We ran r2SCAN meta-GGA on Sr₂RhCu₂ in Immm, #71 and found that its PDOS(EF) of strontium 4d orbitals per eV per atom of Sr is 0.35, its PDOS(EF) of rhodium 4d orbitals per eV per atom of Rh is 0.53 and its PDOS(EF) of copper 3d orbitals per eV per atom of Cu is 0.10. When cubic perovskite LiBaH₃ is calculated with r2SCAN meta-GGA, the Ba 5p orbital occupancy per atom is 6.0, the normalized first moment of the occupied Ba 5p projected density of states about the VBM is -12.11 eV, the H 1s orbital occupancy per atom is 1.6 and the normalized first moment of the occupied H 1s projected density of states about the VBM is -1.83 eV. When Na₃GaCr₂S₆ in C2/m, #12 is calculated with r2SCAN meta-GGA, the zz component of the Ga electric-field-gradient tensor in its principal axis system is 0.69 ×10²¹ V/m², the asymmetry parameter of the electric field gradient at Ga is 0.30, the magnitude of the Ga quadrupole coupling constant is 2.86 MHz, the Ga NQR frequency ν_NQR (highest line) is 1.45 MHz, the zz component of the Cr electric-field-gradient tensor in its principal axis system is 0.53 ×10²¹ V/m² and the asymmetry parameter of the electric field gradient at Cr is 0.54. We ran r²SCAN + spin-orbit coupling on Ba₃In₂O₅Cl₂ in I4/mmm, #139 and found that its hole-band spin splitting is 0.00 meV, its valence-band spin-splitting strength αv is 0.00 eV Å, its spin splitting of the conduction band is 0.00 meV and its conduction band spin splitting parameter αc is 0.00 eV Å. When Ag₅ZnGa₈ in I4̄, #82 is calculated with r2SCAN meta-GGA, the bare Drude plasma energy is 4.47 eV, the lowest unscreened intraband plasma energy over electric-field directions is 4.07 eV, the energy of the lowest plasmon mode is 12.22 eV, the negative of the ratio of the real to the imaginary part of the permittivity at 633 nm is 1.2, the αs (opaque sample) is 20 % and the luminous transmittance of a 10 nm thick film is 15 %. We ran r2SCAN meta-GGA on Li₃SbO₃ in I4̄3m, #217 and found that its volume is 11 A^3/atom. When BaNiMo₂O₈ in R3̄, #148 is calculated with r²SCAN+U, the C11 is 109 GPa, the C12 is 36.3 GPa, the C13 is 32.5 GPa, the C33 is 54.8 GPa, the C44 is 33.3 GPa and the C14 is 16.7 GPa. When BaNi₂Ge₂ in C2/m, #12 is calculated with r2SCAN meta-GGA, the CIE L* is 73, the redness (a*) is 2, the CIE b* is 10 and the chroma C* is 10.